DFT results

rev-vdW-DF2 gives SiH2(CH3)2* → SiH(CH3)2* + H* on Mo(110) (remark: not checked against measurements) a reaction energy (each species adsorbed separately) of -0.31 eV.
optB88-vdW//rev-vdW-DF2 gives decomposition of adsorbed RuO(C6H6) to adsorbed RuO and adsorbed C6H6 on the Ru(10-11) surface (remark: this method puts whole depositions too far uphill) a reaction energy (each species adsorbed separately) of -0.26 eV.